Calculated properties

A freestanding sheet of WMoSe4 in C2/m (3 layers) was studied in PBE+D3(BJ), where its cleavage energy equals 0.60 J/m2.

ZrReSi in P-62m was studied in SevenNet-0 (machine-learned potential), where its energy of formation equals -0.76 eV/atom.

A sheet of TaNbW2S8 was studied in GFN1-xTB (tight binding), where its density of states within about 0.4 eV of the Fermi level equals 0.520 states/eV per atom.

Within SCAN, cubic ZnIn2S4 is found to have a mean electron mass of 0.14 m_e.